Computed values

Calculations on a Zn atom (bonded to 4 O; 3.15 Å from the defect) at an O vacancy holding one H (charge -1; as H on metal; the missing O was bonded to 1 In, 2 Ga and 1 Zn; nearest metals Ga at 1.8 Å, Ga at 2.2 Å, In at 2.5 Å, Ga at 3.0 Å and Zn at 3.2 Å) in a-InGaZnO (In:Ga:Zn = 3:2:1) with LAK on r2SCAN geometries (remark: such values missed their lab check; a learned potential made the glass; it may ionize in a larger cell; metals trap two of the electrons, and in HSE06 such forms are almost never as stable as charge +1; includes a lasting rearrangement of the glass) yield a QCC C_Q for Zn-67 of 36.2 MHz. Calculations on a Zn atom (bonded to 4 O at 1.91 to 2.02 Å) in a-InGaZnO (In:Ga:Zn = 2:1:2) (defect-free, melt-quenched sample 7) with r2SCAN with semicore states (remark: such values missed their lab check; a learned potential made the glass) yield a QCC C_Q for Zn-67 of -23.3 MHz. Calculations on a Zn atom (bonded to 5 O; to 4 O without the defect; 2.52 Å from the defect) at interstitial H (charge -1; as a hydroxyl; nearest metals Zn at 2.4 Å, Zn at 2.5 Å, In at 2.9 Å, Zn at 3.0 Å and In at 3.1 Å) in amorphous InZnO_x (In/Zn = 1/2) with DFT-r2SCAN (remark: such values missed their lab check; a learned potential made the glass; it may ionize in a larger cell; metals trap two of the electrons, and in HSE06 such forms are almost never as stable as charge +1; includes a lasting rearrangement of the glass) yield a QCC C_Q for Zn-67 of 20.2 MHz and a η (EFG) of 0.48. With HSE06 on r2SCAN geometries, we obtain for a Zn atom (bonded to 4 O; 3.12 Å from the defect) at an O vacancy holding one H (charge -1; as H on metal; the missing O was bonded to 1 In and 3 Zn; nearest metals Zn at 1.5 Å, Zn at 1.9 Å, In at 2.2 Å, Zn at 2.7 Å and Zn at 2.9 Å) in amorphous InZnO_x (In/Zn = 1/3) (remark: such values missed their lab check; a learned potential made the glass; it may ionize in a larger cell; metals trap two of the electrons, and in HSE06 such forms are almost never as stable as charge +1) a QCC C_Q for Zn-67 of -16.2 MHz.